Computed values

Task: estimate the r2SCAN result for Pd2 Zn1 Zr3 (space group P4mm, #99).
Answer: relative change in magnetic moment per unit volumetric strain, (dM/M)/(dV/V) 2.18 and incompressibility K 130 GPa